crystal	symmetry	functional	result
Ba2Sr2Se3Te	I4/mmm	PBEsol	m_h* (harmonic average over directions) 0.374 m_0; G_VRH 23.47 GPa; E_Hill 58.80 GPa; C11 92.38 GPa; C12 11.60 GPa; C13 12.66 GPa
ordered Hg2NI0.75Cl0.25	P-3m1	r2SCAN	m_h* (harmonic average over directions) 0.630 m_0